Simulation summary

Compound & System & Functional & Remark & Molecular desorption activation energy from the local Arrhenius slope at 400 °C [eV] & lg(A/s⁻¹) for desorption of the undissociated molecule, T = 400 °C & log10 of the first-order rate constant for molecular desorption in s⁻¹ at 250 °C & log10 of the first-order rate constant for molecular desorption in s⁻¹ at 400 °C & log10 of the first-order rate constant for molecular desorption in s⁻¹ at 550 °C \\
\hline
W(110) (clean surface) & WF6 adsorbed on a full inhibitor layer of butanethiol (bound by BuSH → C4H9S* + ½ H2; 6.1 per nm²), less one molecule per cell,, 1.48 nm² supercell & transition-state theory on r2SCAN+rVV10 & not checked against measurements; the inhibitors move aside, over an unknown barrier; the reference layer relaxed to a lower form; with estimated vibrations & 1.90 & 17.7 & -0.6 & 3.5 & 6.1 \\